DFT results

We ran PBE0-D3(BJ)//ωB97X-D3(BJ) on electron ionization of gaseous Si$_5$H$_{12}$ with neutral loss of Si(SiH$_3$)$_3$ to leave SiH$_3$⁺ and 2 free electrons (remark: not checked against measurements) and found that its thermochemical reaction threshold ΔE(0 K) is 11.28 eV.
When Ga_Pd in Pd(111) (site depth 4.5 Å) is calculated with BEEF-vdW on rescaled rev-vdW-DF2 geometries (remark: the same calculation in rev-vdW-DF2 missed its lab check on pure metals), the reaction energy of Ga-for-Pd substitution by GaH$_3$ gas, with 3/2 H$_2$(g) and solid Pd as by-products is -3.42 eV.
We ran transition-state theory on ωB97M-V//r2SCAN+rVV10 on the etch step *TiF2 + HF(g) → *TiF2-F + H (on 1 O) (HF splitting its H-F bond; once the site has reacted with 2 HF) on bare anatase TiO2(101) (1.16 nm² cell) (remark: not checked against measurements; a lower path may exist) and found that its log10 r (r in s⁻¹ per free site) from the gas phase at 1 Torr, 250 °C is 3.3, its log10 r (r in s⁻¹ per free site) from the gas phase at 1 Torr, 600 °C is 3.0, its common logarithm of the elementary-step rate constant in s⁻¹ at 25 °C, referenced to the adsorbed state is 3.6, its common logarithm of the elementary-step rate constant in s⁻¹ at 250 °C, referenced to the adsorbed state is 7.4 and its common logarithm of the elementary-step rate constant in s⁻¹ at 600 °C, referenced to the adsorbed state is 9.4.
When an O atom (neighbours In at 2.03 Å (which has 5 O), In at 2.09 Å (5 O), In at 2.19 Å (6 O); 2.68 Å from the defect) at an O vacancy (charge +2; the missing O was bonded to 3 In and 1 Ga; nearest metals Ga at 2.1 Å, In at 2.5 Å, In at 2.5 Å, In at 2.6 Å and Zn at 2.8 Å) in amorphous In-Ga-Zn oxide (In:Ga:Zn = 4:1:1) is calculated with r2SCAN ΔSCF (remark: not checked against measurements; a learned potential made the glass; without the cell's charged background, about 0.2 eV higher per unit of positive charge), the core-electron binding energy shift ΔCEBE of O 1s from the O mean in the defect-free film is -0.13 eV.
When the Ti–Ti solute pair (both atoms on Ru lattice sites) in Ru (P6$_3$/mmc) (96-site supercell, pair separation 2.83 Å, lattice-site separation 2.71 Å, 4 common host neighbors) is calculated with PBEsol on rescaled r2SCAN geometries (remark: the same calculation in r2SCAN missed its lab check on indium's pairs in Cu and Ag), the binding energy (positive for attraction) is -0.305 eV.
We ran RPBE//rev-vdW-DF2 on the reaction CHOH* → HCO* + H* on Al-terminated γ-TiAl(110) and found that its reaction barrier measured from the adsorbed reactant is 0.50 eV.
When an O atom (neighbours Ga at 1.83 Å (which has 4 O), Ga at 1.90 Å (4 O), Zn at 1.92 Å (3 O); 2.69 Å from the defect) at an O vacancy holding two H (charge +1; as two H on metals; the missing O was bonded to 1 Ga and 2 Zn; nearest metals Ga at 1.9 Å, Zn at 2.0 Å, Zn at 2.2 Å, Zn at 3.2 Å and Ga at 3.3 Å) in amorphous InGaZnO_x (In/Ga/Zn molar ratio 1/1/2) is calculated with HSE06 on r2SCAN geometries (remark: a learned potential made the glass; the structure isn't a minimum in HSE06; this form is never the stable one in HSE06), the ¹⁷O isotropic hfcc is -5.9 MHz, the principal value of A(¹⁷O) with the smallest magnitude is 7.5 MHz, the principal value of A(¹⁷O) with the second-largest magnitude is 7.7 MHz and the principal ¹⁷O hyperfine coupling constant of largest magnitude is -32.9 MHz.
When a free-standing (001) film of 4 cation layers cut from monoclinic (P21/c) Hf0.5Zr0.5O2 (Hf and Zr in alternate planes, with 2 H2O taken up on each face per 27 Å² cell) is calculated with r2SCAN on r2SCAN+rVV10 geometries (remark: not checked against measurements), the E$_{rel}$ w.r.t. monoclinic P21/c bulk and H$_2$O(g) at 0 K is -37.3 meV per cation and the total energy of the corresponding bulk phase relative to the bulk m-phase (P21/c) is 0.3 meV per cation.